First-principles data

We ran rev-vdW-DF2 on gaseous Cr(C10H9)2 (C10H9 has SMILES Cc1ccc2cccc[c-]12) (from the solid, SG P21/c, 4 formula units in the primitive cell) and found that its permanent electric dipole moment (μ) is 0.57 D and its mean bond length ⟨d(Cr–C)⟩ is 2.159 Å.

When a Cl atom (in Cl2Mo; bonded to Mo, and to Co of the surface; one of 2 alike) of the adsorbed product of the step MoCl3* → MoCl2* + Cl* (earlier: MoCl5 dissociates at its bond to Cl, then the fragment gives Cl to the face) on adsorbate-free Co(0001) (adsorption density 1.19 nm⁻²) is calculated with r2SCAN ΔSCF on r2SCAN+rVV10 geometries (remark: not checked against measurements; the product may have lower forms), the BE(Cl 2p3/2) + Φ(adsorbate-free surface) − BE(Cl 2p3/2, Cl bonded to H in HCl gas) is -3.78 eV, the Cl 2p3/2 BE shift, initial-state part (adsorbate-free surface WF added, reference: Cl bonded to H in gas-phase HCl) is 0.45 eV and the Cl 2p3/2 BE shift due to final-state effects, referenced to Cl bound to H in HCl vapor (WF of the adsorbate-free surface added to the BE) is -4.23 eV.

We ran r2SCAN+rVV10 on a bilayer of SnSSe (S-Sn-Se from the bottom) with its upper layer shifted 5/6 of the cell's long diagonal from AbC CbA stacking (sites lettered from the bottom, anions in capitals, AbC AcB is at 1/3) (remark: not checked against measurements) and found that its energy measured from that of the AbC AcB stacking sequence is 49.26 meV per unit cell, its vertical separation between the closest atomic planes of neighboring layers is 3.532 Å and its potential step (top vacuum minus bottom vacuum) is 588.8 mV.

When an In atom (bonded to 5 O; 3.35 Å from the defect) at an O vacancy with one H 2.4 Å away (charge -1; as H on metal; the missing O was bonded to 1 In and 2 Zn; the metals nearest to the vacant site are Zn at 1.5 Å, Zn at 1.6 Å, In at 2.4 Å, Zn at 2.8 Å and Zn at 2.9 Å) in a-In–Ga–Zn–O with cation ratio In:Ga:Zn = 5:1:6 is calculated with r2SCAN (remark: such values missed their lab check, which had only other elements; a learned potential made the glass; it may ionize in a larger cell; metals trap two of the electrons, and in HSE06 such forms are almost never as stable as charge +1), the nuclear quadrupole interaction constant C_Q(¹¹⁵In) is -95 MHz and the quadrupolar asymmetry parameter ηQ is 0.17.

When Mg_Ti at the 180° domain wall parallel to (100) in the tetragonal phase of BaTiO₃ (under SrTiO₃ epitaxial constraint on a and b, charge state -2, defect at (0.5, 0.5, 0.5) in paraelectric-cell coordinates, wall area per defect 65 Å², wall advancing as a flat plane) is calculated with HSE06 on r2SCAN+rVV10 geometries (remark: not checked against measurements; the defect partly reverses its neighbours; uncorrected for its images' field, which can attract the wall; may not be converged with the cell's length), the barrier to the wall stepping through the defect in the more favorable direction is 0.167 eV, the activation energy of the single wall step that crosses the defect, taken in the harder direction is 0.168 eV, the overall DW propagation barrier across the defect site (easier direction) is 0.469 eV and the highest overall energy barrier for domain-wall motion past the defect in the harder direction is 0.469 eV.

When the Ru-decorated Σ7(321)/[1̄11] STGB in fcc-Cu (substituted for Cu, areal solute concentration 1.05 atoms/nm²) is calculated with PBEsol + Landauer transport (remark: the same calculation in r2SCAN missed its lab check on pure metals' clean boundaries; what a magnetic solute adds depends strongly on the functional; the functionals differ on the solute's moment; may not be converged; its magnetic state is unsure), the ΔRA relative to the clean boundary is 0.172 fΩ m², the specific resistance is 0.327 fΩ m², the average electron reflection coefficient is 27.2 % and the conductance per area from the Landauer formula is 0.8333 ×10¹⁵ S/m².

When magnesium- and silicon-codoped wurtzite AlN, with 16.7% and 16.7% of cation sites occupied, respectively (uniform switching path through layered-hexagonal, (0001) film, ε_biax = -2%, one quasirandom Al₃₂Mg₈Si₈N₄₈ cell) is calculated with PBEsol (remark: the same calculation in r2SCAN+rVV10 missed its lab check; real films switch at far lower fields), the forward-switching intrinsic Ec, from the steepest gradient of the energy–polarization path is 43.6 MV/cm and the Ec,int from the path's maximum slope, backward direction is 44.1 MV/cm.

When the reaction O-SiH2Me* + NH3 → O-SiHMe(NH2)* + H2 (co-reactant's ligand exchange; following O-H* + SiH3Me → O-SiH2Me* + H2; the grafted Si is bonded to one O of the surface) on α-cristobalite SiO2(101) with 4.9 single silanols per nm² (1.63 nm² cell) is calculated with transition-state theory on rev-vdW-DF2//r2SCAN+rVV10 (remark: r2SCAN+rVV10 missed its lab check on barriers; a higher saddle may lie on the way), the common logarithm of the reaction rate in s⁻¹ per open site under 1 Torr of reactant gas at 100 °C is -6.8, the common logarithm of the reaction rate in s⁻¹ per open site under 1 Torr of reactant gas at 200 °C is -5.3, the common logarithm of the reaction rate in s⁻¹ per open site under 1 Torr of reactant gas at 300 °C is -4.3, the common logarithm of the reaction rate in s⁻¹ per open site under 1 Torr of reactant gas at 400 °C is -3.6, the decadic logarithm of the unimolecular rate constant (s⁻¹) for reaction of the adsorbed complex at 100 °C is -5.8 and the decadic logarithm of the unimolecular rate constant (s⁻¹) for reaction of the adsorbed complex at 200 °C is -2.4.

We ran r2SCAN on Ni on In's site in zinc-blende InP (F-43m) (charge -1, 2 unpaired electrons) and found that its on-site force constant of Ni along the softest direction is 6.5 eV/Å², its Ni self-force constant in the principal direction of intermediate stiffness is 6.5 eV/Å² and its largest eigenvalue of the on-site force-constant matrix of Ni is 8.4 eV/Å².

When Ni replacing Ti at the bilayer graphene/C54 TiSi₂(001) coincidence interface (1 solute per 0.59 nm², 1:4 surface-cell match, 0.1° rotation, graphene strained -2.8% and -3.4%, a < b < c setting) is calculated with RPBE+D4 (remark: not checked against measurements; an idealized interface, with no sites tried inside the graphene; its dispersion energy is unsure; its electronic state is unsure), the segregation energy at the most stable site, relative to a substitutional site in bulk TiSi₂ (negative = favorable segregation) is -1.10 eV.

We ran rev-vdW-DF2 on CH3CH2I adsorbed on Mo(110) precovered with 1.7 PhEt per nm² (1.75 nm² cell, PhEt: ethylbenzene) (remark: this method missed its lab check on clean surfaces; the search may have missed a lower arrangement of the layer; the clean surface's cell may differ in width) and found that its adsorption energy relative to that on the clean surface (positive = destabilized) is 0.12 eV.

We ran PBEsol on HSE06 geometries on the (Li_Ga + Beᵢ) complex in GaN (charge +1, spin 1/2, about Cs symmetry, nucleus: Ga with 4 N at 1.93 to 1.95 Å, 1.95 Å from the atom with the most spin, mean of 2 alike) and found that its CQ(⁶⁹Ga) is 10.3 MHz and its local spin population from Voronoi analysis is -0.002 electrons.